Calculated properties

With DFT-PBEsol, we obtain for CsLiZnS$_2$ (I$\bar{4}$m2, No. 119) a min. optical phonon freq. at Γ (imag. as negative) of 64.07 cm^-1, an average high-frequency dielectric constant of 4.782, a directionally averaged long-wavelength refractive index of 2.187 and an extraordinary minus ordinary refractive index of -0.133. Calculations on MgAl$_2$SnO$_6$ (R3, No. 146) with DFT-r2SCAN yield a lattice constant a of 5.011 Å, a cell length c of 13.39 Å, a calculated density of 5.010 g/cc and an average nearest-neighbour interatomic distance of 1.902 Å. Calculations on Ga2Al2N3P (Cm) with MACE-MPA-0 (machine-learned potential) yield a min. optical phonon freq. at Γ (imag. as negative) of 127.1 cm^-1. Calculations on RuPt2RhAl2 (P-4m2) with mBEEF yield a formation enthalpy of -0.24 eV per atom. Calculations on Pb$_4$Cd$_2$S$_3$Se$_3$ (C2/m, No. 12) (+2.25% uniaxial strain along [010]) with DFT-PBEsol (remark: without LO-TO splitting) yield a highest phonon wavenumber at q = 0 (without LO–TO splitting) of 205 cm^-1. Calculations on Al$_3$GaN$_2$As$_2$ (Cmm2, No. 35) with r²SCAN+SOC (remark: doubtful: it includes the strain energy of another functional's geometry) yield a formation enthalpy of -0.60 eV per atom. With WC, we obtain for Cu$_2$In (Fd$\bar{3}$m, No. 227) a min. optical phonon freq. at Γ (imag. as negative) of 54.20 cm^-1. Calculations on TiCuAg (I4mm, No. 107) with DFT-PBEsol yield an elastic constant C$_{33}$ of 214.6 GPa, an elastic constant C$_{44}$ of 75.96 GPa and a maximum local spin moment of 0.269 μ_B. Calculations on Ta$_5$V (P4/mmm, No. 123) (+3% uniaxial strain along [110], other dimensions held) with DFT-HSE06 (remark: without LO-TO splitting) yield a highest phonon wavenumber at q = 0 (without LO–TO splitting) of 209 cm^-1. Calculations on NaLiAg$_2$HfS$_4$ (P$\bar{4}$2m, No. 111) (+2% biaxial strain in the (001) plane, other dimensions held) with DFT-PBEsol yield a calculated E$_g$^dir of 2.390 eV. With DFT-PBEsol, we obtain for LiCu$_2$SbS$_4$ (I$\bar{4}$2m, No. 121) a Hill shear modulus of 21.88 GPa, an E$_{VRH}$ of 58.37 GPa, an elastic constant C$_{11}$ of 73.13 GPa, an elastic constant C$_{12}$ of 48.58 GPa, an elastic constant C$_{13}$ of 50.49 GPa and an elastic constant C$_{33}$ of 83.32 GPa. Calculations on Y2CoAl3 (Cm) with DFT-r2SCAN yield an electron-phonon interaction constant lambda of 0.788 and an electron mean free path at room temperature of 2.162 nm. Calculations on MgAuZn2Se4 (I-42m) (-1.2% biaxial strain in the (001) plane) with DFT-HSE06 yield a min. optical phonon freq. at Γ (imag. as negative) of 38.19 cm^-1. Calculations on Li$_4$SrSb$_2$ (R$\bar{3}$m, No. 166) with DFT-r2SCAN yield a min. optical phonon freq. at Γ (imag. as negative) of 66.65 cm^-1. With DFT-r2SCAN, we obtain for LuZnGa$_2$ (P4/mmm, No. 123) an average volume per atom of 17.6 A^3/atom. Calculations on Ti$_2$N (R$\bar{3}$m, No. 166) with SOGGA yield a DOS within ~0.2 eV of E$_F$ of 0.778 states/eV per atom, a mean Fermi velocity ⟨v$_F$⟩ of 3.126 10⁵ m/s, a direction-averaged Drude plasma frequency of 4.444 eV, an intraband plasma energy for polarisation parallel to the basal plane of 4.284 eV, an unscreened plasma frequency along c of 4.748 eV and a directionally averaged resistivity–mean free path product of 8.970 10⁻¹⁶ Ω m². With PBEsol+DMFT, we obtain for TaNiGa (F-43m) (-2% biaxial strain in the (001) plane) a max. long-lived d moment (PM state) of 0.000 μ_B and a largest instantaneous d-shell moment m$_{inst}$ of 1.052 μ_B. Calculations on ScAgZn$_2$ (Fm$\bar{3}$m, No. 225) with rSCAN yield a DOS within ~0.2 eV of E$_F$ of 0.358 states/eV per atom and a mean Fermi velocity ⟨v$_F$⟩ of 6.163 10⁵ m/s. With DFT-PBEsol, we obtain for Sc4SnC2Se (P-6m2) a min. optical phonon freq. at Γ (imag. as negative) of 70.02 cm^-1, an ab-plane electron-phonon resistivity at room temperature of 22.11 μΩ cm, an electron-phonon interaction constant lambda of 0.356 and an electron mean free path at room temperature of 10.32 nm. Calculations on PdS$_2$F (C222$_1$, No. 20) with DFT-HSE06 yield an average volume per atom of 16.5 A^3/atom. Calculations on LiCdPS$_4$ (I$\bar{4}$, No. 82) with WC yield an average volume per atom of 23.1 A^3/atom. With DFT-HSE06, we obtain for BaSbAs (Cmmm, No. 65) (at 4.5 GPa) a calculated band gap E$_g$ of 0.00 eV. With DFT-r2SCAN, we obtain for geikielite (MgTiO3) (R-3) (-4.5% uniaxial strain along [0001], other dimensions held) an elastic strain energy of 20.23 meV/atom and a tension-positive uniaxial stress of -13.88 GPa. With r²SCAN+SOC, we obtain for NbRhCo4 (F-43m) a DOS within ~0.2 eV of E$_F$ of 1.080 states/eV per atom, a maximum local spin moment of 1.780 μ_B and a maximum absolute site-resolved orbital moment m$_{orb}$ of 0.066 μ_B. Calculations on Sn$_3$Ge$_3$Pb$_2$ (R3m, No. 160) with DFT-PBEsol yield a lattice constant a of 4.471 Å, a cell length c of 43.98 Å, a calculated density of 6.467 g/cc, an average nearest-neighbour interatomic distance of 2.649 Å and a mean Ge–neighbor distance (4 nearest neighbors) of 2.678 Å. With BEEF-vdW, we obtain for TaNbCS$_2$ (C2/m, No. 12) (on the lattice of TaNbCSe2) a calculated band gap E$_g$ of 0.00 eV. With vdW-DF-cx, we obtain for LaRhSn3 (I4mm) a DOS within ~0.2 eV of E$_F$ of 0.367 states/eV per atom. Calculations on V$_3$Ag$_2$ (I4/mmm, No. 139) with DFT-r2SCAN yield an average volume per atom of 14.9 A^3/atom. Calculations on Zr$_2$TaN$_3$ (C2/m, No. 12) with PET-OMAD-S (machine-learned potential) yield an average volume per atom of 11.3 A^3/atom. With r²SCAN+D3(BJ), we obtain for RhAl$_3$S$_6$ (R$\bar{3}$, No. 148) an average volume per atom of 17.2 A^3/atom. With MGGAC, we obtain for SrCuO$_6$I (P312, No. 149) (+1.5% uniaxial strain along [1-100]) a magnetization M of 0.22 μB per atom. Calculations on Pb$_3$ZnSTe$_2$Se (Pm, No. 6) (+2.4% uniaxial strain along [001]) with DFT-HSE06 yield a calculated band gap E$_g$ of 1.26 eV.